We ran RPBE-D3//r2SCAN+rVV10 on AlMe2Cl adsorbed on Si(111), with one OH on each top Si atom (coverage 0.87 per nm², intact) (remark: not checked against measurements; an idealized termination; counts from the monomer, though the vapour can be largely dimers) and found that its adsorbate binding energy E_b (more negative = stronger binding) is -1.25 eV.
We ran rev-vdW-DF2 on CO adsorbed on O-precovered Ir(211) with 3.7 O atoms per nm² (1.09 nm² surface supercell) (remark: this method missed its lab check on clean surfaces) and found that its adsorption energy ΔE_ads (exothermic negative) is -2.05 eV and its change in E_ads with respect to the pristine surface (positive = less strongly bound) is 0.40 eV.
We ran RPBE-D3//r2SCAN+rVV10 on TiCl4 adsorbed on chlorinated monoclinic HfO2(-111), with 2.3 terminal Cl and 6.9 bridging Cl per nm² (coverage 0.76 per nm², intact) (remark: not checked against measurements) and found that its adsorbate binding energy E_b (more negative = stronger binding) is -0.39 eV.
When an otherwise bare AlN(101̄0) slab with adsorbed methanol (molecular adsorption, coverage 1.08 nm⁻²) is calculated with ωB97M-V//r2SCAN+rVV10 (remark: not checked against measurements; at best metastable, as a reacted form is lower in r2SCAN+rVV10), the adsorbate binding energy E_b (more negative = stronger binding) is -1.63 eV.
We ran HSE06-D3//r2SCAN+rVV10 on GaEt3 adsorbed on Ge(100)-(2×1), with one H on each dimer atom (molecular adsorption, coverage 0.78 nm⁻²) (remark: not checked against measurements) and found that its adsorbate binding energy E_b (more negative = stronger binding) is -0.83 eV.
When NH₃ on C-type (bixbyite) Y₂O₃(111) after fluorination to 3.1 bridging F per square nanometre (molecular adsorption, coverage 0.52 nm⁻²) is calculated with r2SCAN+rVV10 (remark: not checked against measurements), the adsorbate binding energy E_b (more negative = stronger binding) is -1.03 eV.
We ran r2SCAN+rVV10//rev-vdW-DF2 on HBr adsorbed on the Br-precovered Si-terminated C54-TiSi₂(111) surface (8.8 Br/nm²) (1.36 nm² surface supercell) (remark: the same calculation in rev-vdW-DF2 missed its lab check on clean surfaces; the surface itself rearranges; an adsorbed state may be short-lived; the layer has a lower arrangement that the search missed; the search may have missed a lower arrangement of the layer; may include a further rebuilding of the surface; the layer is metastable) and found that its adsorption energy ΔE_ads (exothermic negative) is -0.25 eV and its change in E_ads with respect to the pristine surface (positive = less strongly bound) is 0.01 eV.
We ran rev-vdW-DF2//r2SCAN+rVV10 on OH adsorbed on an amorphous Al₂O₃ surface carrying 7.2 F per nm² (molecular adsorption, coverage 0.90 nm⁻²) (remark: not checked against measurements; one small patch, and a learned potential made the glass; the surface is metastable, as it has a lower form) and found that its adsorbate binding energy E_b (more negative = stronger binding) is -2.17 eV.
We ran rev-vdW-DF2//r2SCAN+rVV10 on Ru(EtCp)2 adsorbed on a free monolayer of MoS2, with one top S in 16 missing (molecular adsorption, coverage 0.72 nm⁻²) (remark: not checked against measurements; the gap nearly closes, so it's sensitive to the cell and method) and found that its adsorbate binding energy E_b (more negative = stronger binding) is -0.78 eV.
We ran r2SCAN+rVV10 on BuSH adsorbed on α-cristobalite SiO2(101) with 2.4 OSiMe3 and 2.4 OH per nm² (molecular adsorption, coverage 0.61 nm⁻²) (remark: not checked against measurements; distant slab atoms move, so it may depend on the cell's size; one of several forms of this termination) and found that its adsorbate binding energy E_b (more negative = stronger binding) is -0.59 eV.
When adsorbed HCHO on the distorted bare c-TaN(100) surface (molecular adsorption, coverage 0.65 nm⁻²) is calculated with r2SCAN+rVV10 (remark: this method missed its lab check; the thin slab distorts; the surface is metastable, as it has a lower form), the adsorbate binding energy E_b (more negative = stronger binding) is -2.75 eV.
We ran RPBE-D3//r2SCAN+rVV10 on BH₃ on H-terminated Si₀.₅Ge₀.₅(100)-(2×1), with one H per dimer atom (molecular adsorption, coverage 0.82 nm⁻²) (remark: not checked against measurements; one random arrangement of the alloy; counts from the monomer, though the vapour can be largely dimers) and found that its adsorbate binding energy E_b (more negative = stronger binding) is -0.81 eV.
We ran r2SCAN+rVV10 on trimethyl(pyrrolidino)silane adsorbed on bare TiN(100) (molecular adsorption, coverage 0.86 nm⁻²) (remark: this method missed its lab check) and found that its adsorbate binding energy E_b (more negative = stronger binding) is -1.21 eV.
When Mo(321) with adsorbed MoI₄ is calculated with optB88-vdW//rev-vdW-DF2 (remark: the same calculation in rev-vdW-DF2 missed its lab check; some starts fell apart, so it may be short-lived), the adsorption energy ΔE_ads (exothermic negative) is -6.70 eV and the formation energy E_f with respect to solid molybdenum and gaseous HI and H₂ is -7.97 eV.
We ran rev-vdW-DF2 on Si(nPr)(OMe)3 adsorbed on Ru(0001), with a quarter layer of O in hcp hollows (2×2) (molecular adsorption, coverage 0.57 nm⁻²) (remark: not checked against measurements) and found that its adsorbate binding energy E_b (more negative = stronger binding) is -1.30 eV.
When Rh(211) with adsorbed CF₄ is calculated with optB88-vdW//rev-vdW-DF2 (remark: the same calculation in rev-vdW-DF2 missed its lab check), the adsorption energy ΔE_ads (exothermic negative) is -0.26 eV and the E_form (ref. HF(g), CH₄(g), H₂(g)) is 2.20 eV.
We ran ωB97M-V//r2SCAN+rVV10 on EtCOOH adsorbed on hydroxylated anatase TiO2(001), with 4.7 terminal OH per nm² (molecular adsorption, coverage 0.78 nm⁻²) (remark: not checked against measurements; the real surface's reconstruction is left out) and found that its adsorbate binding energy E_b (more negative = stronger binding) is -0.89 eV.
When SiMe3(NMe2) adsorbed on GaN(0001), with NH2 on three in four of the top Ga atoms and NH3 on the rest (molecular adsorption, coverage 0.95 nm⁻²) is calculated with r2SCAN+rVV10 (remark: not checked against measurements; the slab has an unscreened polarization field), the adsorbate binding energy E_b (more negative = stronger binding) is -0.61 eV.
When AlClF₂ adsorbate on RuAl(100), Al-terminated is calculated with rev-vdW-DF2 (remark: this method missed its lab check), the adsorption energy ΔE_ads (exothermic negative) is -2.78 eV and the E_form using solid Al and HCl, HF and H₂ gases as references is -6.27 eV.
When O₃ adsorbed on the hydroxylated bixbyite In₂O₃ (111) surface (3.4 bridging OH nm⁻²) (molecular adsorption, coverage 0.56 nm⁻²) is calculated with rev-vdW-DF2//r2SCAN+rVV10 (remark: not checked against measurements), the adsorbate binding energy E_b (more negative = stronger binding) is -0.67 eV.
When HF adsorbed on W(110) is calculated with rev-vdW-DF2 (remark: this method missed its lab check), the adsorption energy ΔE_ads (exothermic negative) is -0.31 eV.
We ran rev-vdW-DF2 on SiCl3I adsorbed on Si-terminated TaSi2(10-12) (remark: this method missed its lab check) and found that its adsorption energy ΔE_ads (exothermic negative) is -0.49 eV and its formation energy referenced to gas-phase HCl, SiH₄, HI and H₂ is -3.49 eV.
We ran rev-vdW-DF2//r2SCAN+rVV10 on SiCl₄ precursor or reactant on an unpassivated β-Ga₂O₃(010) surface (molecular adsorption, coverage 0.73 nm⁻²) (remark: not checked against measurements; the surface is metastable, as it has a lower form; at best metastable, as a reacted form is lower in r2SCAN+rVV10) and found that its adsorbate binding energy E_b (more negative = stronger binding) is -1.81 eV.
We ran RPBE-D3//r2SCAN+rVV10 on atomic F adsorbed on amorphous Si2N2O with 1.7 NH2, 3.4 OH and 3.4 NH per nm² (0.85/nm² coverage) (remark: not checked against measurements; one small patch, and a learned potential made the glass; the surface is metastable, as it has a lower form; a bond of the surface opens) and found that its adsorbate binding energy E_b (more negative = stronger binding) is -3.27 eV and its adsorption energy relative to ½ F₂ is -2.30 eV.
When SiH2Cl2 adsorbed on bare Cu(111) (coverage 1.14 per nm², intact) is calculated with RPA@PBEsol//r2SCAN+rVV10 (remark: not checked against measurements; the RPA's k-mesh may be too coarse), the adsorbate binding energy E_b (more negative = stronger binding) is -0.07 eV.
When MoF₅ bound to the (001) face of β-Mo₂N terminated by both molybdenum and nitrogen is calculated with rev-vdW-DF2 (remark: this method missed its lab check), the adsorption energy ΔE_ads (exothermic negative) is -5.48 eV and the formation energy E_f with respect to solid molybdenum and gaseous HF and H₂ is -6.10 eV.
We ran r2SCAN+rVV10 on C2H5SH adsorbed on bare Co(0001) (molecular adsorption, coverage 1.19 nm⁻²) (remark: this method missed its lab check; at best metastable, as a reacted form is lower in r2SCAN+rVV10) and found that its adsorbate binding energy E_b (more negative = stronger binding) is -1.44 eV.
We ran r2SCAN+rVV10 on butanal adsorbed on amorphous Si3N4 with 4.3 NH2 and 4.3 NH per nm² (molecular adsorption, coverage 0.86 nm⁻²) (remark: not checked against measurements; one small patch, and a learned potential made the glass; the surface is metastable, as it has a lower form; at best metastable, as a reacted form is lower in r2SCAN+rVV10) and found that its adsorbate binding energy E_b (more negative = stronger binding) is -0.80 eV.
We ran ωB97M-V//r2SCAN+rVV10 on SiF4 adsorbed on bare rutile SnO2(110) (coverage 0.78 per nm², intact) (remark: not checked against measurements; depends on the slab's thickness; at best metastable, as a reacted form is lower in r2SCAN+rVV10) and found that its adsorbate binding energy E_b (more negative = stronger binding) is -1.00 eV.
When SiBrCl₃ adsorbed on Si-terminated t-WSi₂(112) is calculated with optB88-vdW//rev-vdW-DF2 (remark: the same calculation in rev-vdW-DF2 missed its lab check), the adsorption energy ΔE_ads (exothermic negative) is -0.56 eV and the formation energy referenced to gas-phase HCl, SiH₄, HBr and H₂ is -3.77 eV.
When SiH₂ adsorbate on a hydroxylated monoclinic ZrO₂(1̄11) surface with a bridging OH coverage of 4.5 per nm² (molecular adsorption, coverage 0.75 nm⁻²) is calculated with HSE06-D3//r2SCAN+rVV10 (remark: not checked against measurements; a bond of the surface opens), the adsorbate binding energy E_b (more negative = stronger binding) is -2.89 eV.
We ran ωB97M-V//r2SCAN+rVV10 on acetone adsorbed on bare Cu2O(111) (molecular adsorption, coverage 0.81 nm⁻²) and found that its adsorbate binding energy E_b (more negative = stronger binding) is -1.39 eV.